Simulation summary

| formula | symmetry | method | birefringence | refractive index |
|---|---|---|---|---|
| trigonal Sb₂TeSe₂ | P-3m1, trigonal | r2SCAN, of the electrons alone, at long wavelengths | 1.654 | 4.743 |